calcium uranate in R-3m, ion: O, by: vacancy, directions: 1 / r2SCAN (on a learned potential's structures, which DFT didn't relax again where its forces were small, with any size correction from that potential's own relaxations) / oxygen vacancy migration energy 0.21 eV